Computed values

When an O vacancy with 2 La in place of 2 Hf beside it near the interface of amorphous HfO2 on monolayer WSe2 (at a depth of 2.0 Å in amorphous HfO2 from interface 1) is calculated with HISS (remark: one site in one model; the defect moves or rebonds away from this site; includes a wider rearrangement of the stack; a lower structure may be missing; a hybrid's energy for a metal is a doubtful reference; not checked against measurements), the passivation reaction energy (negative if exothermic) exchanging atoms with double hcp La and hcp Hf (Fermi level at mid-gap of monolayer WSe2) is 0.96 eV.